LiEuH3 in Pm-3m was studied in r²SCAN, where its μ_0M_s equals 1.58 T and its P(E$_{F}$) equals 100 %.